{"formula": "Fe2Ga2Se5", "sg": "P-3m1", "xc": "rVV10", "remark": "not the ground state", "average volume per atom [Å³ per atom]": 22.4}
{"formula": "eriochalcite (H4CuO2Cl2)", "case": "at 5 GPa", "xc": "HSE06+D3(BJ)", "calculated energy band gap [eV]": 3.22}
{"formula": "rutile WO2", "case": "+1% biaxial strain in the (100) plane", "xc": "r²SCAN", "N(E) within ~0.2 eV of EF [states/eV per atom]": 0.311, "strain energy [meV/atom]": 2.437, "average in-plane stress (tensile positive) [GPa]": 3.689}
{"formula": "C10H4Br2N4S4", "sg": "P2_1/c", "case": "at 4 GPa", "xc": "r2SCAN+D3(BJ)", "lowest zone-center optical phonon frequency (negative if imaginary) [cm^-1]": 41.90}